First-principles data

## tetragonal W₅Co₃Pt₂ (P4/mmm), +3% shear, axes [001] and [100]
PBE results
average nearest-neighbour interatomic distance: 2.626 angstrom
minimum first-shell distance around Co: 2.580 angstrom
maximum first-shell Co–neighbour separation r_max: 2.713 angstrom

## cubic Ru₃HgC (Pm3̄m), same cell size and shape as Fe₃HgC
PBE results
average nearest-neighbour interatomic distance: 2.127 angstrom
average distance from the Ru site to its 2 nearest neighbors: 1.964 angstrom

## monoclinic ordered NbAs₀.₂₅P₀.₇₅ (C2), +2.25% biaxial (010) strain at constant perpendicular cell length
PBEsol results
average nearest-neighbour interatomic distance: 2.560 angstrom
minimum first-shell distance around P: 2.539 angstrom
maximum first-shell P–neighbour separation r_max: 2.602 angstrom

## monoclinic ScCu₂GaO₄ (C2/m), same cell size and shape as ScCu₂AlO₄
PBEsol results
average nearest-neighbour interatomic distance: 1.859 angstrom
average distance from the Ga site to its 6 nearest neighbors: 1.984 angstrom

## 2H-zinc monosulfide, +3% [11̄00] uniaxial strain, lateral dimensions fixed
PBE results
average nearest-neighbour interatomic distance: 2.378 angstrom
minimum first-shell distance around Zn: 2.378 angstrom
maximum first-shell Zn–neighbour separation r_max: 2.394 angstrom

## cubic RuRhAl₂ (Fm3̄m), same cell size and shape as RuCoAl₂
PBE results
average nearest-neighbour interatomic distance: 2.541 angstrom
average distance from the Rh site to its 8 nearest neighbors: 2.541 angstrom

## WTe₂ (tungsten(IV) telluride), 2D sheet
PBE results
average nearest-neighbour interatomic distance: 2.744 angstrom
distance between the outermost atomic planes: 3.632 angstrom
a: 3.563 angstrom
average distance from the Te site to its 3 nearest neighbors: 2.744 angstrom

## trigonal RhPt₂Ni (P3m1), same cell size and shape as RhCo₂Ni
PBE results
average nearest-neighbour interatomic distance: 2.458 angstrom
average distance from the Pt site to its 12 nearest neighbors: 2.603 angstrom

## Cd5Zn5S2Te8 (Cm), +2% biaxial strain in the (100) plane, other dimensions held
PBEsol results
average nearest-neighbour interatomic distance: 2.629 angstrom
minimum first-shell distance around Cd: 2.528 angstrom
maximum first-shell Cd–neighbour separation r_max: 2.817 angstrom

## ZrTiSi4 (F222), +3.38% shear strain between [010] and [100]
PBE results
average nearest-neighbour interatomic distance: 2.605 angstrom
minimum first-shell distance around Zr: 2.649 angstrom
maximum first-shell Zr–neighbour separation r_max: 2.893 angstrom

## tetragonal Mg₂HgZnO₄ (P4/mmm), +1.5% biaxial (100) strain at constant perpendicular cell length
r2SCAN results
average nearest-neighbour interatomic distance: 2.240 angstrom
minimum first-shell distance around Mg: 2.240 angstrom
maximum first-shell Mg–neighbour separation r_max: 2.274 angstrom

## orthorhombic FeCoNi₂ (Pmmm), same cell size and shape as FeCoPt₂
PBEsol results
average nearest-neighbour interatomic distance: 2.617 angstrom
average distance from the Ni site to its 12 nearest neighbors: 2.652 angstrom